Calculations on CHCHC(C)O* + O* -> CCHC(C)O* + OH* on Ru (10-15) with harmonic transition-state theory on RPBE//rev-vdW-DF2 yield a log10 of the forward reaction rate per site in s⁻¹ at unit coverages and 200 °C of 0.1, a log10 of the forward reaction rate per site in s⁻¹ at unit coverages and 300 °C of 2.4, a log10 of the forward reaction rate per site in s⁻¹ at unit coverages and 400 °C of 4.0 and a 300 °C reverse rate constant per site at unit coverages, log10(k/s⁻¹) of 1.5.